{"compound": "an As dangling bond (backed by two Ga) near the interface of Al2O3 on As-terminated GaAs(001)", "system": "0.7 Å into the GaAs from interface 1, the upper As-terminated (001) face of GaAs against Al2O3, total charge 0, reaction: As-H + H′2 → As-H′ + HH′", "method": "DFT (r2SCAN)", "remark": "one path at one site in one model; an end point may not be fully relaxed; more than one step, with one saddle converged; not checked against measurements", "energy of the transition state relative to the neutral passivated site alone and H2 in the gas [eV]": 1.43}